Simulation summary

r²SCAN+U gives sillenite-type VBi12O20 a N(EF) with SOC of 0.16 per eV per atom.
HSE06 gives a Cl-for-Se substitution (Cl(Se)) in ScSe2 (C2/m) (crystallographic site 4i, (x, y, z) = (0.19, 0, 0.72)) an ε(+/0) − Ev of 0.88 eV and an Ec − ε(+/0) of 0.02 eV.
r²SCAN+rVV10 predicts that an electron trapped by its own lattice distortion in HfS3 (hafnium trisulfide) (Cmcm) (remark: no self-trapped carrier was found) has an EST of 0.00 eV.
HSE06 gives the B–vacancy complex (B(Al)–V(N)) in AlN (aluminum nitride) (remark: B_Al–v_N can rearrange into a lower defect) an E_bind (isolated defects minus complex) for EF at the VBM of 1.57 eV, an E_bind (isolated defects minus complex) for EF at midgap of 1.09 eV and an E_bind (isolated defects minus complex) for neutral pair from neutral constituents of 0.70 eV.
r²SCAN+U+rVV10 predicts that a (101)-oriented surface of Rb2MnCl4 (rubidium tetrachloromanganate(II)) (I4/mmm) (outermost layer a half layer of Cl, subsurface Rb, from the bulk band edges) has an electron affinity of 1.28 eV.
r²SCAN+rVV10 with HSE06 band edges predicts that an O self-interstitial (O(i)) in CdMoTeO6 (cadmium telluromolybdate) (P-42_1m) has a number of singly occupied orbitals in the +2 charge state of 0.00, a number of singly occupied orbitals in the +1 charge state of 1, a number of singly occupied orbitals in the 0 charge state of 0.00 and a number of singly occupied orbitals in the -2 charge state of 0.00.
r²SCAN+rVV10 gives the (001) surface of Rb2WS4 (Pnma) (ending in Rb over 2 S) a surface energy of 0.20 J m⁻².
r²SCAN with HSE06 band edges predicts that Nb vacancy in monoclinic AlNbO4 (C2/m) has an ε(3+/2+) − Ev of 0.57 eV, an Ec − ε(3+/2+) of 4.54 eV, an ε(2+/0) − Ev of 1.21 eV, an Ec − ε(2+/0) of 3.91 eV, an ε(0/-) − Ev of 1.90 eV and an Ec − ε(0/-) of 3.22 eV.
r²SCAN gives the Al4Ag8La (110) surface (I4/mmm) (outermost layer a half layer of Al, subsurface 2 Ag) a work function of 4.40 eV.
r²SCAN+rVV10 with HSE06 band edges predicts that a Cd-site vacancy (V(Cd)) in SnCdAg2Se2S2 (Fmm2) (defect formation energy minimized over growth conditions) has a formation energy ΔEf with the Fermi level at the center of the bandgap of 1.45 eV.
r²SCAN gives a (10-11)-oriented surface of YF3 (yttrium fluoride) (P-3c1) (outermost layer 2 F, subsurface F) an ESS − EV (filled surface states) of 1.48 eV, an onset of empty surface states below the bulk CB edge of 0.21 eV and a direction-averaged surface stress (tensile positive) of 1.3 N/m.
HSE06 predicts that the La–Cu complex (La(Al)–Cu(i)) in α-alumina (R-3c) (remark: La_Al–Cu_i(+4) may not be converged; another spin is within 0.1 eV) has a defect magnetic moment μ in the q = +4 state of 1 Bohr magnetons.
HSE06 gives the vacancy–H complex (V(Si)–H(i)) in 3C-silicon carbide (remark: v_Si–H_i(+1) can rearrange into a lower defect; v_Si–H_i can rearrange into a lower defect; v_Si(+1) can rearrange into a lower defect; v_Si can rearrange into a lower defect) an E_bind (isolated defects minus complex) for EF at the VBM of 2.56 eV.
r²SCAN+rVV10 with HSE06 band edges predicts that a F-for-Se substitution (F(Se)) in AgLaBaSe2S (Cmcm) (defect formation energy minimized over growth conditions) (remark: further charges may be stable) has a defect formation energy at the valence band maximum (q = +1) of 0.51 eV, a defect formation energy at the valence band maximum (q = 0) of 2.65 eV and a defect formation energy at the valence band maximum (q = -1) of 4.76 eV.
r²SCAN with HSE06 band edges gives a Sn-for-Bi substitution (Sn(Bi)) in Bi2TbO4Br (P4/mmm) a number of singly occupied orbitals in the +1 charge state of 0.00, a number of singly occupied orbitals in the 0 charge state of 1 and a number of singly occupied orbitals in the -1 charge state of 0.00.
r²SCAN+U gives the cubic perovskite potassium manganese fluoride (100) surface (Pm-3m) (outermost layer MnF2, subsurface KF, from the bulk band edges) an ionisation energy of 5.06 eV.